{"formula": "CsKHI", "sg": "P4mm", "case": "S substituting for I, 1 in 8", "xc": "LDA", "net spin moment of the cell [μB]": 1, "largest spin moment on one atom [μB]": 0.106}
{"formula": "In2Ga3Sb5", "sg": "Cm", "case": "neutral Sb vacancy (site 1 of 5), 30-atom cell", "xc": "r²SCAN", "density of states within about 0.4 eV of the Fermi level [states/eV per atom]": 0.151}